DFT results

Crystal & Symmetry & System & Theory & Remark & ²⁹Si isotropic hf coupling (Axx + Ayy + Azz)/3 [MHz] & Anisotropic ²⁹Si hyperfine constant b (A∥ = a + 2b) [MHz] \\
\hline
β-Si3N4 & P63/m & Os on Si's site, charge -1, spin 1/2, about Cs symmetry, nucleus: Si with 4 N at 1.66 to 1.75 Å, 3.09 Å from the atom with the most spin, mean of 2 alike & DD-PBE0 on HSE06 geometries & the isotropic part lacks core polarization & -33.6 & -1.81 \\
4H-SiC & - & pair made of antisite silicon on the carbon sublattice and the carbon self-interstitial, 4H polytype, charge +1, spin 1/2, on the quasi-cubic site of C, about Cs symmetry, nucleus: Si with 3 C at 1.85 to 1.87 Å and 1 Si at 2.18 Å, 2.93 Å from the atom with the most spin, mean of 2 alike & DD-PBE0 on HSE06 geometries & this charge is never the stable one; the isotropic part lacks core polarization & -56.1 & -6.31 \\
Si & - & pair made of platinum at a substitutional site and lithium in an interstitial position, charge 0, spin 1/2, about C1 symmetry, nucleus: Si with 1 Pt at 2.34 Å, 3 Si at 2.37 to 2.38 Å and 1 Li at 2.66 Å, 2.34 Å from the atom with the most spin & PBEsol on HSE06 geometries & the ground state is unsure; rough, as it's sensitive to the k-mesh; the isotropic part lacks core polarization & 9.85 & 0.45 \\
quartz (SiO2) & P3_221 & pair made of phosphorus on the silicon site and zirconium on the silicon site, charge 0, spin 1/2, about C1 symmetry, nucleus: Si with 4 O at 1.61 to 1.63 Å, 3.02 Å from the atom with the most spin & r²SCAN on HSE06 geometries & this charge is never the stable one; the isotropic part lacks core polarization & -30.8 & -2.92 \\